Computed values

r²SCAN gives Zn_Ga-Be_Ga in beta-Ga₂O₃ (lowest formation energy configuration for each q) (remark: not checked against measurements) a lowest principal elastic dipole moment at charge 0 (positive sign: defect expands the lattice) of -2.6 eV, a second-largest principal component of the elastic dipole tensor for charge state 0 (positive if the defect expands the lattice) of 0.7 eV and a highest principal component of the elastic dipole tensor, P_max (charge state 0, positive for expansion of the host) of 2.5 eV.
r²SCAN gives Cuᵢ-Lu_Hf in m-HfO₂ (lowest formation energy configuration for each q) (remark: not checked against measurements) a lowest principal elastic dipole moment at charge 0 (positive sign: defect expands the lattice) of 10.2 eV, a second-largest principal component of the elastic dipole tensor for charge state 0 (positive if the defect expands the lattice) of 13.9 eV and a highest principal component of the elastic dipole tensor, P_max (charge state 0, positive for expansion of the host) of 18.1 eV.
DD-r2SCAN predicts that Hᵢ-Ta_Zr in monoclinic ZrO₂ (lowest formation energy configuration for each q) (remark: the pair may not be bound; not checked against measurements) has a lowest principal value of the elastic dipole tensor for q = +2, E_F = E_VBM (positive = expansive) of -11.0 eV, an intermediate principal value of the elastic dipole tensor (positive = expansive) for charge state +2, Fermi level at the VBM of -3.3 eV and a highest principal component of the elastic dipole tensor, P_max (charge state +2, Fermi level at the valence band maximum, positive for expansion of the host) of 0.7 eV.
r²SCAN predicts that C on N's site next to C on N's site in beta-Si3N4 [P63/m] (in its lowest form at each charge) (remark: not checked against measurements) has a lowest principal elastic dipole moment at charge 0 (positive sign: defect expands the lattice) of -9.1 eV, a second-largest principal component of the elastic dipole tensor for charge state 0 (positive if the defect expands the lattice) of 13.7 eV and a highest principal component of the elastic dipole tensor, P_max (charge state 0, positive for expansion of the host) of 13.7 eV.
r²SCAN predicts that N on O's site next to N on O's site in alpha-quartz GeO2 [P3121] (in its lowest form at each charge) (remark: not checked against measurements) has a lowest principal elastic dipole moment at charge 0 (positive sign: defect expands the lattice) of -12.0 eV, a second-largest principal component of the elastic dipole tensor for charge state 0 (positive if the defect expands the lattice) of -3.0 eV and a highest principal component of the elastic dipole tensor, P_max (charge state 0, positive for expansion of the host) of 4.0 eV.
HSEsol gives P_Si-La_Zr in zircon-type ZrSiO₄ (lowest formation energy configuration for each q) (remark: the supercell may bias an open shell's anisotropy; not checked against measurements) a lowest principal value of the elastic dipole tensor for q = +1, E_F = E_VBM (positive = expansive) of 21.0 eV, an intermediate principal value of the elastic dipole tensor (positive = expansive) for charge state +1, Fermi level at the VBM of 24.0 eV and a highest principal component of the elastic dipole tensor, P_max (charge state +1, Fermi level at the valence band maximum, positive for expansion of the host) of 25.1 eV.
HSE gives Zr_Al-Ga_Al in alpha-Al₂O₃ [R3̄c] (lowest formation energy configuration for each q) (remark: not checked against measurements) a lowest principal value of the elastic dipole tensor for q = +1, E_F = E_VBM (positive = expansive) of 20.8 eV, an intermediate principal value of the elastic dipole tensor (positive = expansive) for charge state +1, Fermi level at the VBM of 20.8 eV and a highest principal component of the elastic dipole tensor, P_max (charge state +1, Fermi level at the valence band maximum, positive for expansion of the host) of 23.0 eV.
HSE predicts that the Cᵢ defect in rhombohedral LaAlO₃ [R3̄c] (minimum-energy geometry along the jump path) (remark: rough, as the host's stress is far from linear; a rival form or path lies close; not checked against measurements) has a lowest principal value of the elastic dipole tensor for q = -2, E_F = E_VBM (positive = expansive) of 12.7 eV, an intermediate principal value of the elastic dipole tensor (positive = expansive) for charge state -2, Fermi level at the VBM of 25.9 eV and a highest principal component of the elastic dipole tensor, P_max (charge state -2, Fermi level at the valence band maximum, positive for expansion of the host) of 33.6 eV.
r²SCAN gives Liᵢ-Sn_Si in quartz (SiO₂) [P3₂21] (lowest formation energy configuration for each q) (remark: the supercell may bias an open shell's anisotropy; not checked against measurements) a lowest principal elastic dipole moment at charge 0 (positive sign: defect expands the lattice) of 3.2 eV, a second-largest principal component of the elastic dipole tensor for charge state 0 (positive if the defect expands the lattice) of 8.6 eV and a highest principal component of the elastic dipole tensor, P_max (charge state 0, positive for expansion of the host) of 11.5 eV.
DD-r2SCAN gives P_N-Fe_Ga in α-GaN (lowest formation energy configuration for each q) (remark: not checked against measurements) a lowest principal value of the elastic dipole tensor for q = -1, E_F = E_VBM (positive = expansive) of 20.0 eV, an intermediate principal value of the elastic dipole tensor (positive = expansive) for charge state -1, Fermi level at the VBM of 21.1 eV and a highest principal component of the elastic dipole tensor, P_max (charge state -1, Fermi level at the valence band maximum, positive for expansion of the host) of 21.2 eV.
HSEsol predicts that V_Mg-Al_Mg in periclase (MgO) (lowest formation energy configuration for each q) (remark: the supercell may bias an open shell's anisotropy; not checked against measurements) has a lowest principal elastic dipole moment at charge 0 (positive sign: defect expands the lattice) of -4.1 eV, a second-largest principal component of the elastic dipole tensor for charge state 0 (positive if the defect expands the lattice) of -3.6 eV and a highest principal component of the elastic dipole tensor, P_max (charge state 0, positive for expansion of the host) of -1.6 eV.
r²SCAN predicts that V_Se-N_Se in zinc-blende ZnSe [F4̄3m] (lowest formation energy configuration for each q) (remark: not checked against measurements) has a lowest principal value of the elastic dipole tensor for q = -1, E_F = E_VBM (positive = expansive) of -25.2 eV, an intermediate principal value of the elastic dipole tensor (positive = expansive) for charge state -1, Fermi level at the VBM of -25.0 eV and a highest principal component of the elastic dipole tensor, P_max (charge state -1, Fermi level at the valence band maximum, positive for expansion of the host) of -15.4 eV.
r²SCAN gives Hᵢ-Ag_Zn in B4 ZnO (lowest formation energy configuration for each q) (remark: not checked against measurements) a lowest principal elastic dipole moment at charge 0 (positive sign: defect expands the lattice) of 11.3 eV, a second-largest principal component of the elastic dipole tensor for charge state 0 (positive if the defect expands the lattice) of 11.4 eV and a highest principal component of the elastic dipole tensor, P_max (charge state 0, positive for expansion of the host) of 11.8 eV.
r²SCAN predicts that Fᵢ-La_Ca in alpha-CaF₂ (lowest formation energy configuration for each q) (remark: the supercell may bias an open shell's anisotropy; not checked against measurements) has a lowest principal value of the elastic dipole tensor for q = +1, E_F = E_VBM (positive = expansive) of 6.7 eV, an intermediate principal value of the elastic dipole tensor (positive = expansive) for charge state +1, Fermi level at the VBM of 9.8 eV and a highest principal component of the elastic dipole tensor, P_max (charge state +1, Fermi level at the valence band maximum, positive for expansion of the host) of 10.5 eV.
r²SCAN gives Te_Si-Sn_Si in diamond cubic Si [Fd3̄m] (lowest formation energy configuration for each q) a lowest principal value of the elastic dipole tensor for q = +1, E_F = E_VBM (positive = expansive) of 11.2 eV, an intermediate principal value of the elastic dipole tensor (positive = expansive) for charge state +1, Fermi level at the VBM of 16.0 eV and a highest principal component of the elastic dipole tensor, P_max (charge state +1, Fermi level at the valence band maximum, positive for expansion of the host) of 16.0 eV.
r²SCAN gives Oᵢ-Al_Y in cubic Y₂O₃ [Ia3̄] (lowest formation energy configuration for each q) (remark: not checked against measurements) a lowest principal value of the elastic dipole tensor for q = -2, E_F = E_VBM (positive = expansive) of 0.3 eV, an intermediate principal value of the elastic dipole tensor (positive = expansive) for charge state -2, Fermi level at the VBM of 2.2 eV and a highest principal component of the elastic dipole tensor, P_max (charge state -2, Fermi level at the valence band maximum, positive for expansion of the host) of 15.2 eV.
r²SCAN predicts that V_O-La_Zr in ordered Hf₀.₅Zr₀.₅O₂ [Pc] (alloy with ordered site occupancies, energetically preferred defect structure taken separately for each charge) (remark: the supercell may bias an open shell's anisotropy; not checked against measurements) has a lowest principal elastic dipole moment at charge 0 (positive sign: defect expands the lattice) of 8.7 eV, a second-largest principal component of the elastic dipole tensor for charge state 0 (positive if the defect expands the lattice) of 11.3 eV and a highest principal component of the elastic dipole tensor, P_max (charge state 0, positive for expansion of the host) of 12.6 eV.
r²SCAN predicts that Si on In's site next to interstitial H in zinc-blende InP [F-43m] (in its lowest form at each charge) (remark: the pair may not be bound) has a lowest principal value of the elastic dipole tensor for q = +2, E_F = E_VBM (positive = expansive) of -1.5 eV, an intermediate principal value of the elastic dipole tensor (positive = expansive) for charge state +2, Fermi level at the VBM of -1.1 eV and a highest principal component of the elastic dipole tensor, P_max (charge state +2, Fermi level at the valence band maximum, positive for expansion of the host) of 3.2 eV.
DD-r2SCAN gives Ag on Ga's site in CuAu-I ordered InGaAs2 [P-4m2] (an ordered alloy, in its lowest form at each charge) (remark: the spin is unsure; not checked against measurements) a lowest principal elastic dipole moment at charge 0 (positive sign: defect expands the lattice) of -3.9 eV, a second-largest principal component of the elastic dipole tensor for charge state 0 (positive if the defect expands the lattice) of 4.7 eV and a highest principal component of the elastic dipole tensor, P_max (charge state 0, positive for expansion of the host) of 4.7 eV.
r²SCAN predicts that Hf on Al's site next to Zn on Al's site in wurtzite AlN [P63mc] (in its lowest form at each charge) (remark: not checked against measurements) has a lowest principal value of the elastic dipole tensor for q = +1, E_F = E_VBM (positive = expansive) of 13.4 eV, an intermediate principal value of the elastic dipole tensor (positive = expansive) for charge state +1, Fermi level at the VBM of 15.2 eV and a highest principal component of the elastic dipole tensor, P_max (charge state +1, Fermi level at the valence band maximum, positive for expansion of the host) of 15.5 eV.
DD-r2SCAN predicts that V_B-As_B in zinc-blende BAs (lowest formation energy configuration for each q) (remark: not checked against measurements) has a lowest principal value of the elastic dipole tensor for q = -1, E_F = E_VBM (positive = expansive) of 6.7 eV, an intermediate principal value of the elastic dipole tensor (positive = expansive) for charge state -1, Fermi level at the VBM of 12.8 eV and a highest principal component of the elastic dipole tensor, P_max (charge state -1, Fermi level at the valence band maximum, positive for expansion of the host) of 15.0 eV.
r²SCAN predicts that Oᵢ-Ge_La in hexagonal La₂O₃ [P3̄m1] (lowest formation energy configuration for each q) (remark: the pair may not be bound; not checked against measurements) has a lowest principal value of the elastic dipole tensor for q = +1, E_F = E_VBM (positive = expansive) of -11.8 eV, an intermediate principal value of the elastic dipole tensor (positive = expansive) for charge state +1, Fermi level at the VBM of -5.5 eV and a highest principal component of the elastic dipole tensor, P_max (charge state +1, Fermi level at the valence band maximum, positive for expansion of the host) of 6.0 eV.
HSE predicts that P_C-N_C in 4H-SiC (lowest formation energy configuration for each q) (remark: not checked against measurements) has a lowest principal elastic dipole moment at charge 0 (positive sign: defect expands the lattice) of 12.0 eV, a second-largest principal component of the elastic dipole tensor for charge state 0 (positive if the defect expands the lattice) of 13.9 eV and a highest principal component of the elastic dipole tensor, P_max (charge state 0, positive for expansion of the host) of 19.9 eV.
GGA-PBEsol predicts that the Cuᵢ defect in zinc-blende CdTe (minimum-energy geometry along the jump path) (remark: a rival form or path lies close; not checked against measurements) has a lowest principal value of the elastic dipole tensor for q = +1, E_F = E_VBM (positive = expansive) of 2.4 eV, an intermediate principal value of the elastic dipole tensor (positive = expansive) for charge state +1, Fermi level at the VBM of 2.4 eV and a highest principal component of the elastic dipole tensor, P_max (charge state +1, Fermi level at the valence band maximum, positive for expansion of the host) of 4.8 eV.